Computed values

Compound; Symmetry; Case; Method; Remark; Surface energy [J/m2]
(041)-oriented TiTe5 surface; Cmcm; -; optB86b-vdW; -; 0.26
Th2S3; Pnma; (101) surface; DFT (r2SCAN); -; 0.74
(02-21)-oriented Al2Ni7Mg2Pr surface; R-3m; NM calculation; DFT (r2SCAN); -; 1.55
GaTi3N2; P63/mmc; (0001) surface; DFT (r2SCAN); -; 2.48
(11-1)-oriented ReSr2N3 surface; C2/c; -; DFT (r2SCAN); -; 0.79
ZnSO4 (anhydrous zinc sulfate); I-4; (112) facet; r²SCAN+rVV10; -; 0.62
(110)-oriented K2SiAs2 surface; Ibam; -; r²SCAN+rVV10; -; 0.33
LiPd2Be; Fm-3m; (331) surface; DFT (r2SCAN); -; 1.55
Sc3SiTe2; C2/m; (131) surface; DFT (r2SCAN); -; 0.57
(10-10)-oriented TlPd surface; P63/mmc; -; DFT (r2SCAN); -; 0.69
CaMnO3; Pnma; (120) surface; r²SCAN+U; -; 1.57
(11-1)-oriented NbAg24Sb7S32 surface; Cm; -; DFT (r2SCAN); -; 0.29
CaPtSi; P213; (520) surface; DFT (r2SCAN); -; 1.30
(010)-oriented PdDy2Tb surface; Pnma; -; DFT (PBEsol); -; 1.17
(211)-oriented AlW3 surface; Pm-3n; -; DFT (r2SCAN); -; 3.17
Mg7Zn4SnO12; P3m1; (10-11) surface; DFT (r2SCAN); -; 0.54
Zr6O; P2221; (132) surface; DFT (r2SCAN); -; 1.93
WZn3; Pm-3m; (111) surface; DFT (r2SCAN); -; 2.04
ZnAlSbTe; R3m; (11-23) surface; r²SCAN+rVV10; may be polar; 0.75
(112)-oriented Ga6Ru5Mg surface; Immm; -; DFT (r2SCAN); -; 1.65
(010)-oriented GaCu2Te3 surface; Imm2; -; r²SCAN+rVV10; -; 0.53
(111)-oriented Ga3Ni12Hf surface; Im-3m; -; DFT (r2SCAN); -; 1.97
(21-31)-oriented Fe3MnSc2 surface; R-3m; -; DFT (r2SCAN); -; 1.97
(311)-oriented ZnNi4Zr surface; F-43m; NM calculation; RPBE; -; 1.79
(101)-oriented AgSc2S surface; Cmcm; -; DFT (r2SCAN); -; 0.93
Fe4Ni; R-3m; (01-18) surface; DFT (r2SCAN); -; 2.50
(1-10)-oriented Fe2GeO5 surface; P-1; -; DFT (r2SCAN); -; 1.00
(001)-oriented ThY4N5 surface; I4/m; -; r²SCAN+rVV10; -; 1.34
(10-10)-oriented Ga3SiCN3 surface; P3m1; -; DFT (r2SCAN); may be polar; 2.11
(112)-oriented FeSrNaF6 surface; P212121; -; DFT (PBEsol); -; 0.44
(11-2)-oriented FeNaK2O3 surface; C2/m; -; DFT (r2SCAN); -; 0.61
Ba2ZnWO6 (barium zinc tungstate); Fm-3m; (331) facet; r²SCAN+rVV10; -; 1.33